DFT results

Task: estimate the r²SCAN result for Sc2Pd9Bi (P4/mmm).
Answer: distance between the nearest scandium and palladium atoms 2.78 angstrom, nearest-neighbour Pd–Pd distance 2.79 angstrom and distance between the nearest palladium and bismuth atoms 2.84 angstrom